Formula; Space group; System; Method; Remark; Result
tetragonal Ni₂B; I4/mcm; (321) face, NSP calculation; r²SCAN; -; surface energy 2.5 J/m²
Rb2Sb2Te5; P-1; -; the Wannier-Mott model (on r2SCAN's masses and permittivity); by the Wannier-Mott model; calculated binding energy of the exciton that the optical gap counts 0.03 eV
tetragonal CaSnSe₂; I4₁/amd; -; r2SCAN+rVV10; -; volume 27 Å³ per atom
hexagonal ErCuIn; P6̄2m; -; r²SCAN; -; formation energy -0.5 eV per atom